formula  case  functional  remark  result
a-InGaZnO (In:Ga:Zn = 5:1:6)  Zn atom (bonded to 4 O; 3.79 Å from the defect) at an O vacancy holding one H (charge -1; as H on metal; the missing O was bonded to 1 In, 1 Ga and 2 Zn; nearest metals Ga at 1.5 Å, Zn at 1.9 Å, In at 2.0 Å, Zn at 2.7 Å and Zn at 2.8 Å)  r²SCAN  such values missed their lab check; a learned potential made the glass; it may ionize in a larger cell; metals trap two of the electrons, and in HSE06 such forms are almost never as stable as charge +1  ⁶⁷Zn quadrupolar coupling constant C_Q 19.6 MHz; EFG tensor asymmetry 0.57
clean GaAs(110) slab  O atom (bonded to C and Si, and to Ga of the surface; one of 2 alike) of intact adsorbed Si(OEt)4, areal coverage of 0.74 per square nanometer  HSE06 ΔSCF on r2SCAN+rVV10 geometries  its lab check passed, but had no case like this  BE(O 1s) relative to E_vac of the surface prior to adsorption (single-line experimental calibration) 538.04 eV